Simulation summary

Q: What does r2SCAN give for N at the Σ5 (310)[001] symmetric tilt grain boundary in bcc Mo (most stable interstitial site, one solute atom per 0.78 nm²) (remark: this method missed its lab check)?
A: The energy of the segregated solute minus that of the solute on an interstitial site in bulk Mo is -1.88 eV.

Q: What does r²SCAN+rVV10 give for a pseudomorphic Al overlayer on Rh(111) (coverage of 1 monolayer) (remark: the slab's magnetism may be an artefact)?
A: The E_vac − EF is 4.51 eV, the d_min(first layer–Rh_sub) is 2.56 Å, the Bader partial charge per atom in the first layer is 1.08 e and the absolute Hirshfeld spin moment per atom of the top layer is 0.00 μ_B.

Task: estimate the scalar-relativistic r²SCAN result for the beryllium–lanthanum neutral-atom pair in isolation (spin treatment: unrestricted, state: lowest found).
Answer: net number of unpaired spins at a separation of 0.4 Å 1, net number of unpaired spins at a separation of 0.45 Å 1, net number of unpaired spins at a separation of 0.6 Å 1, net number of unpaired spins at a separation of 0.7 Å 1, net number of unpaired spins at a separation of 0.8 Å 1 and net number of unpaired spins at a separation of 0.9 Å 1

Task: estimate the ωB97M-V//ωB97X-D3(BJ) result for the gas-phase dissociation InCl2(NMe2) → InCl2 + NMe2 (remark: not checked against measurements).
Answer: bond cleavage energy at 0 K 2.37 eV

Task: estimate the r²SCAN+rVV10 result for SiH3(NMe2) adsorbed on bare TiN(100) (molecular adsorption, coverage 0.86 nm⁻²).
Answer: deformation energy of the substrate 0.40 eV, energy cost of distorting the adsorbate from its free geometry to its adsorbed geometry 2.44 eV, adsorbate-surface interaction energy relative to the deformed fragments -4.67 eV and nonlocal dispersion contribution to the adsorption energy -0.52 eV

Q: What does HSE06 ΔSCF on r²SCAN geometries give for As replacing Ga (AsGa) in monoclinic gallium sesquioxide (charge 0, on the Ga site with 6 O at 1.94 to 2.07 Å, atom: As with 6 O at 1.91 to 2.38 Å, part of the defect) (remark: such values missed their lab check)?
A: The As 3d core-level binding energy shift relative to substitutional As on the Ga site in charge state +2 is -2.51 eV.

Task: estimate the RPBE//rev-vdW-DF2 result for Ta((CH3)3CN) adsorbed on N-terminated ε-TaN(10-11) (remark: the same calculation in rev-vdW-DF2 missed its lab check).
Answer: formation energy w.r.t. Ta(s) + CH4(g) + NH3(g) + H2(g) 3.81 eV

Task: estimate the binary-encounter-Bethe (BEB) theory on Hartree-Fock orbitals with an ωB97M-V threshold result for gaseous W(C6H6)2 (name: bis(benzene)tungsten) (remark: not checked against measurements; Hartree-Fock's electronic state may differ from DFT's).
Answer: σ_max (total electron-impact ionization) 38.1 Å² and electron energy at the ionization cross section maximum 64 eV

Task: estimate the ωB97M-V//ωB97X-D3(BJ) result for gaseous GeF(OH) (name: fluoro(hydroxo)germanium).
Answer: ground-state 2S + 1 value 1

Q: What does rev-vdW-DF2 give for Co(CO)3(NO) adsorbed on Si-terminated CoSi2(111) precovered with 2.7 Co per nm² (1.12 nm² cell) (remark: an adsorbed state may be short-lived; it may split as it lands)?
A: The smallest bond length between Co of the adsorbate and Si of the surface is 2.41 Å, the shortest Co(adsorbate)–Co(surface) bond length is 2.45 Å, the smallest bond length between C of the adsorbate and Co of the surface is 2.01 Å, the smallest bond length between C of the adsorbate and Si of the surface is 2.38 Å, the smallest bond length between O of the adsorbate and Co of the surface is 2.13 Å and the smallest bond length between N of the adsorbate and Co of the surface is 1.79 Å.

Task: estimate the LAK on r²SCAN geometries result for an O atom (bonded to 3 In; 3.07 Å from the defect) at interstitial H (charge -1; as a hydroxyl; nearest metals Ga at 2.7 Å, Zn at 2.7 Å, In at 2.9 Å, In at 2.9 Å and In at 3.1 Å) in amorphous multicomponent oxide with In, Ga and Zn cations in a mole ratio of 2:2:1 (remark: such values missed their lab check; a learned potential made the glass; metals trap two of the electrons, and in HSE06 such forms are almost never as stable as charge +1).
Answer: ¹⁷O quadrupole coupling C_Q (eQV_zz/h) 3.55 MHz

Q: What does r²SCAN+rVV10 give for pseudomorphic Rh on clean Ti-terminated TiN(111) (coverage of 1 monolayer) (remark: the slab's magnetism may be an artefact)?
A: The E_vac − EF is 4.25 eV, the d_min(first layer–Ti_sub) is 2.53 Å, the Bader partial charge per atom in the first layer is -0.74 e, the absolute Hirshfeld spin moment per atom of the top layer is 0.00 μ_B and the d-band center of the top layer relative to the Fermi level is -1.70 eV.

Q: What does ωB97X-D3(BJ) give for the gas-phase ligand exchange PtCl2(CO)2 + SiH2I2 → PtClI(CO)2 + SiH2ClI?
A: The Pt-I bond length in the first product (bond formed by the reaction) is 2.57 Å, the Mayer bond order of the new Pt-I bond in the first product is 0.82, the Hirshfeld stockholder charge on the first product's platinum atom is 0.28 e, the distance between the newly bonded Si and Cl atoms in the second product is 2.04 Å, the Mayer bond order of the second product's new silicon–chlorine bond is 1.18 and the Hirshfeld (stockholder) charge on the second product's Si atom is 0.30 e.

Q: What does RPBE//rev-vdW-DF2 give for CHOH* → COH* + H* on C49 TiSi2(021) (Si-terminated, a < c < b setting) (remark: not checked against measurements)?
A: The ΔEr (each adsorbed species calculated separately) is -0.13 eV.

Q: What does RPBE//rev-vdW-DF2 give for the reaction CH3C(O)2CHC(CH)O* + O* → CH3C(O)2CHC(C)O* + OH* on the Ru(10-11) surface?
A: The Ea relative to separately adsorbed reactants is 1.68 eV.

Task: estimate the ωB97M-V/SMD//B3LYP-D4 result for Si-H scission by F⁻ (aq., SiH(SiH3)2-H cluster for Si) (3 additional explicit water molecules, 1 M etchant, associative mechanism) (remark: this method missed its lab check).
Answer: Gibbs free energy of association of the separated reactants into the reactant complex at 25 °C 34.9 kJ/mol, Gibbs energy of activation Δ‡G for TS1 measured from the isolated reactants (formation of the Si-F bond, 25 °C) 66.4 kJ/mol, ΔGIM relative to the sum of the isolated reactants (adduct intermediate, T = 25 °C) 53.7 kJ/mol, Gibbs free energy of TS2 (Si–H bond cleavage with H transfer) relative to the separated reactants at 25 °C 117.4 kJ/mol and ΔGPC relative to isolated reactants (T = 25 °C) -8.8 kJ/mol

Task: estimate the PBE0-D3(BJ)//ωB97X-D3(BJ) result for the gas-phase dissociative electron attachment e⁻ + AlMe2(nPr) → AlMe2 + nPr⁻ (remark: not checked against measurements).
Answer: thermodynamic energy threshold E_thr at 0 K 3.33 eV

Task: estimate the PBEsol result for polar orthorhombic (Pca21) HfO2 with Lu on 6.25% of the cation sites and Nb on 6.25% of the cation sites (stress-free, one quasi-random Hf28Lu2Nb2O64 cell, uniform polarization reversal with the polar and spacer layers swapping roles) (remark: not checked against measurements; another path to the same state is lower).
Answer: transition-state energy for polarization switching, relative to the initial polar state 81.6 meV per formula unit

Q: What does LAK ΔSCF on r²SCAN geometries give for a Zn atom (neighbours O at 1.91, 2.01 and 2.05 Å; H at 1.67 Å; nearest metal Zn at 2.66 Å; 1.67 Å from the defect) at an O vacancy holding one H (charge -1; as H on metal; the missing O was bonded to 2 In and 2 Zn; nearest metals In at 1.3 Å, In at 1.7 Å, In at 2.8 Å, Zn at 3.8 Å and Ga at 3.8 Å) in amorphous multicomponent oxide with In, Ga and Zn cations in a mole ratio of 3:1:2 (remark: not checked against measurements; a learned potential made the glass; metals trap two of the electrons, and in HSE06 such forms are almost never as stable as charge +1; without the cell's charged background, about 0.2 eV higher per unit of positive charge)?
A: The ΔBE(Zn 2p) relative to the Zn mean in the defect-free film is 0.12 eV.

Q: What does r²SCAN-D4//ωB97X-D3(BJ) give for the removal of one chlorine atom from an isolated TiCl3(NCO) molecule to leave TiCl2(NCO) (remark: not checked against measurements)?
A: The bond cleavage energy at 0 K is 4.22 eV.

Task: estimate the RPBE on rev-vdW-DF2 geometries result for one strontium atom on an unsupported 1H-phase TaS2 monolayer with one sulfur vacancy on the upper side (remark: the same calculation in r2SCAN+rVV10 missed its lab check; a site away from the opening is lower).
Answer: depth of the deepest binding site below the free-atom energy (positive if bound) 3.50 eV and energy of the lowest-energy site referenced to the adatom on the pristine sheet 0.61 eV

Q: What does TASK give for substitutional carbon on the silicon site in the vicinity of the polar-face 4H-SiC/SiO2 interface (3.2 Å from the SiO2/4H-SiC(0001) Si-face interface (interface 1), on the 4H-SiC side) (remark: one site in one model; shallow levels aren't counted)?
A: The q(EF = E_VBM), 4H-SiC is 0.00 e and the q at EF = E_CBM (4H-SiC) is -1 e.

Q: What does HSE06 + one-dimensional multiphonon theory give for Re replacing Si (ReSi) in β-trisilicon tetranitride in P63/m (μ_tot(q = -1) = 0 μB, μ_tot(q = -2) = 1 μB, q = -1 in a metastable atomic configuration) (remark: one charge is never the lowest (negative U); from an extrapolated curve; other routes probably dominate; such values missed their lab check badly, and real capture can be far faster)?
A: The direct MPE hole capture cross section at 300 K (initial charge -2) is 9.7e-21 cm², the direct MPE hole capture cross section at 150 K (initial charge -2) is 4.1e-21 cm², the direct MPE hole capture cross section at 450 K (initial charge -2) is 3.4e-20 cm², the hole trapping coefficient at 300 K via direct multiphonon emission, trap charge state -2 prior to capture is 1.1e-13 cm³/s and the activation energy of the hole capture cross section near 300 K for charge state -2 is 0.06 eV.

Task: estimate the B2GP-PLYP-D3(BJ)//ωB97X-D3(BJ) result for the gas-phase dissociative ionization e⁻ + HfCl3(OiPr) → HfCl3 + OiPr⁺ (rearranged) + 2 e⁻ (remark: not checked against measurements).
Answer: thermodynamic energy threshold E_thr at 0 K 11.20 eV

Q: What does r2SCAN give for an O atom (bonded to 2 Ga and 1 Zn; 3.65 Å from the defect) at an O vacancy holding two H (charge +2; as one H on metal and a hydroxyl; the missing O was bonded to 1 Ga and 2 Zn; nearest metals Ga at 1.8 Å, Zn at 2.5 Å, Zn at 2.8 Å, In at 3.1 Å and Ga at 3.7 Å) in amorphous InGaZnO4 of low density (4.75 g/cm³) (remark: not checked against measurements; a learned potential made the glass; without the cell's charged background, about 0.2 eV higher per unit of positive charge; with the core hole its sign may differ)?
A: The initial-state ΔBE(O 1s) vs. the O mean in the defect-free film is -0.28 eV and the initial-state O 1s core-level binding energy shift relative to the same atom in the defect-free structure is 0.01 eV.

Task: estimate the transition-state theory on optB88-vdW//r²SCAN+rVV10 result for the reaction Ru(chd)(CO)3 → Ru(chd)(CO)2* + CO (Ru(chd)(CO)3 = tricarbonyl(1,3-cyclohexadiene)ruthenium) at a full inhibitor layer of (dimethylamino)trimethylsilane (bound by SiMe3(NMe2) + H* → SiC3H9* + C2H7N; 0.7 per nm²) on methyl-functionalized amorphous SiO2 (model of SiOCH) with 2.8 Si-CH3/nm² and 1.4 OH/nm² (supercell area 1.45 nm², p_gas = 10 Pa) (remark: not checked against measurements; one patch of a glass that a learned potential made; the slab may have a lower form; with estimated vibrations).
Answer: kB T² d ln k/dT for the reaction from the adsorbed state at 250 °C 1.61 eV, log10 of the rate constant from the adsorbed state in s⁻¹ at 250 °C -2.8 and log10 of the reaction probability per impingement at T = 250 °C -14.4

Q: What does rev-vdW-DF2 give for the reaction Al(dmap)Cl* → AlCl* + dmap* on Al-terminated θ-CuAl2(001) (dmap: 1-dimethylamino-2-propoxide) (remark: this method missed its lab check; DFT didn't follow the whole path)?
A: The ETS − EIS, with the adsorbed reactant as initial state is 1.11 eV.

Task: estimate the RPBE//r²SCAN+rVV10 result for the reaction B(C2H5)3(g) → B(C2H5)2* + C2H5* (dissociative adsorption; B(C2H5)2 goes to the N atom and C2H5 to the In atom) at two bonded surface atoms (bare In and bare N) on clean InN(10-10) (1.61 nm² cell) (remark: not checked against measurements).
Answer: adsorption energy prior to reaction, negative for binding -0.02 eV and ΔE_rxn from the separated reactants to the product -1.25 eV

Q: What does PBE0-D3(BJ) give for the gas-phase reaction Hacac → CH3C(O)CHCCH2 + H2O (Hacac: acetylacetone (enol)) (remark: the same calculation in ωB97M-V missed its lab check on main-group barriers)?
A: The ΔH‡(298 K), single step is 373.5 kJ/mol and the entropy change on activation at 298 K and 1 bar, one step is -2 J/(mol K).

Q: What does scalar-relativistic CCSD(T) give for the arsenic–hafnium neutral-atom pair in isolation (collision: head-on, energy: CM frame, electronic state: lowest found) (remark: not checked against measurements; lacks spin-orbit coupling, which matters here)?
A: The minimum interatomic separation R_min in a collision at 1 eV is 1.846 Å, the minimum interatomic separation R_min in a collision at 3 eV is 1.776 Å, the minimum interatomic separation R_min in a collision at 10 eV is 1.622 Å, the minimum interatomic separation R_min in a collision at 30 eV is 1.408 Å and the minimum interatomic separation R_min in a collision at 100 eV is 1.134 Å.

Task: estimate the harmonic transition-state theory on RPBE//rev-vdW-DF2 result for SiHCH3 dissociation into CH3 and SiH on the Si-terminated (011) surface of IrSi (lattice axes b < a < c).
Answer: 200 °C forward rate constant, log10(k/s⁻¹) 3.5, 300 °C forward rate constant, log10(k/s⁻¹) 5.1, 400 °C forward rate constant, log10(k/s⁻¹) 6.2 and log10 of the reverse rate coefficient in s⁻¹ per surface site at 300 °C, for unit coverages of the reacting species 3.9

Task: estimate the HSE06 on r²SCAN geometries result for an O atom (bonded to 2 In and 1 Ga; 2.66 Å from the defect) at an O vacancy (charge +2; the missing O was bonded to 1 In and 2 Ga; nearest metals In at 2.2 Å, Ga at 2.7 Å, Ga at 2.8 Å, In at 3.3 Å and Ga at 3.5 Å) in amorphous multicomponent oxide with In, Ga and Zn cations in a mole ratio of 1:4:1 (remark: such values missed their lab check; a learned potential made the glass).
Answer: ¹⁷O quadrupole coupling C_Q (eQV_zz/h) 4.60 MHz